r2SCAN+rVV10//rev-vdW-DF2 run on SiBrCH3* → SiCH3* + Br* on Si-terminated TiSi(210) (b < c < a) (remark: the same calculation in rev-vdW-DF2 missed its lab check) finished: activation barrier from the adsorbed reactant = 0.23 eV
optB88-vdW//rev-vdW-DF2 run on dissociation of adsorbed CH3CH2NHCH3 into adsorbed CH3NHCH2CH2 and H on Ni(111) (remark: the same calculation in rev-vdW-DF2 missed its lab check) finished: activation barrier from the adsorbed reactant = 0.83 eV, energy of the transition state relative to the gas-phase reactant = -0.46 eV
RPBE//rev-vdW-DF2 run on dissociation of adsorbed CH2C(O)CHCHCHCH into adsorbed CHCHCHCHC(CH)O and H on Ir(211) finished: activation barrier from the adsorbed reactant = 0.80 eV
rev-vdW-DF2 run on elementary step SiH4* → SiH3* + H* at the Co/Si-terminated (100) surface of CoSi (remark: this method missed its lab check; the saddle has no imaginary mode on a rigid slab; it probably has a faster way to split; the saddle is mainly another motion than the bond's breaking) finished: activation barrier from the adsorbed reactant = 0.09 eV, energy of the transition state relative to the gas-phase reactant = -0.98 eV